{"formula": "a single Mn adatom on Au(111) under 3% of biaxial compression", "xc": "RPBE", "remark": "not checked against measurements; the adatom is metastable, as it's lower once it enters or rearranges the surface", "hopping diffusion barrier in the easiest direction [eV]": 0.021}